Simulation summary

[DFT (PBEsol)] Ta4WTiC6 (tantalum tungsten titanium carbide) (P3m1, No. 156), point defect Nb_Ta (site 2 of 4), 1/16 substitution: near-Fermi-level density of states (DOS, window half-width ≈ 0.4 eV) = 0.313 states/eV per atom
[hybrid DFT (HSE06)] Rh-Pd-Cu-In compound RhPdCuIn (F-43m, No. 216), point defect Ru_Rh, 1/8 substitution: near-Fermi-level density of states (DOS, window half-width ≈ 0.4 eV) = 0.269 states/eV per atom
[DFT (r2SCAN)] LaIr3Pt2 (P6/mmm): near-Fermi-level density of states (DOS, window half-width ≈ 0.4 eV) = 0.767 states/eV per atom
[HISS] TiHf2TaSe8 (titanium hafnium tantalum selenide) (C2/m, No. 12), point defect Te_Se (next to 1 Hf and 2 Ta), 1/24 substitution: near-Fermi-level density of states (DOS, window half-width ≈ 0.4 eV) = 0.260 states/eV per atom
[HISS] Ti-Ir-Pd compound Ti6IrPd (Pm-3, No. 200): near-Fermi-level density of states (DOS, window half-width ≈ 0.4 eV) = 0.880 states/eV per atom
[DFT (PBEsol)] Sr2Pt3AuAs4 (strontium platinum gold arsenide) (P-4m2, No. 115), point defect Sr_Au⁰, calculated in a cell of 40 atoms: near-Fermi-level density of states (DOS, window half-width ≈ 0.4 eV) = 0.343 states/eV per atom
[DFT (PBEsol)] Sn4Ge11Si (P3m1), Pb substituting for Sn (site 3 of 4), 1 in 12: near-Fermi-level density of states (DOS, window half-width ≈ 0.4 eV) = 0.175 states/eV per atom
[r²SCAN+rVV10] Mg-Pd-Cu compound Mg5Pd2Cu (Pbam, No. 55): near-Fermi-level density of states (DOS, window half-width ≈ 0.4 eV) = 0.314 states/eV per atom
[r²SCAN+SOC] Si5C7 (Pmm2, No. 25): near-Fermi-level density of states (DOS, window half-width ≈ 0.4 eV) = 0.109 states/eV per atom
[DFT (r2SCAN)] Sr-Mg-Zn compound SrMg6Zn4 (P-6m2, No. 187), point defect v_Mg⁰ (11-fold site), calculated in a cell of 33 atoms: near-Fermi-level density of states (DOS, window half-width ≈ 0.4 eV) = 0.387 states/eV per atom
[hybrid DFT (HSE06)] Hf2Ni2Si3 (hafnium nickel silicide) (P21/m, No. 11), point defect v_Si⁰ (6-fold site), calculated in a cell of 28 atoms: near-Fermi-level density of states (DOS, window half-width ≈ 0.4 eV) = 0.312 states/eV per atom
[OFR2] Ni-Al compound NiAl4 (I4/mmm, No. 139), point defect Ni_Al⁰ (13-fold site), calculated in a cell of 45 atoms: near-Fermi-level density of states (DOS, window half-width ≈ 0.4 eV) = 0.393 states/eV per atom
[hybrid DFT (HSE06)] Ti-Mo-Rh compound Ti3MoRh2 (P-3m1, No. 164), point defect Ru_Rh (next to 8 Ti), 1/12 substitution: near-Fermi-level density of states (DOS, window half-width ≈ 0.4 eV) = 0.220 states/eV per atom
[DFT (PBEsol)] V-W-Sn compound V2W6Sn (Immm, No. 71): near-Fermi-level density of states (DOS, window half-width ≈ 0.4 eV) = 0.712 states/eV per atom, formation energy referenced to the I4/mmm phases of V8Sn and W8Sn = 18.93 meV atom⁻¹
[vdW-DF-cx] La6RhSb2 (lanthanum rhodium antimonide) (P31m, No. 157), point defect Rh_i⁰, calculated in a cell of 27 atoms: near-Fermi-level density of states (DOS, window half-width ≈ 0.4 eV) = 1.062 states/eV per atom
[HSEsol] Sc-Hf-Pt compound ScHfPt (Pnma, No. 62), point defect v_Pt⁰, calculated in a cell of 24 atoms: near-Fermi-level density of states (DOS, window half-width ≈ 0.4 eV) = 0.471 states/eV per atom